Formula  Space group  Method  Remark  Formation energy from the elements [eV atom⁻¹]
Hf3Co2NiSi3  P3m1  MACE-MPA-0 (machine-learned potential)  -  -0.40
ZnSnO3  I4/mcm, No. 140  revTPSS  doubtful: it includes the strain energy of another functional's geometry  -1.29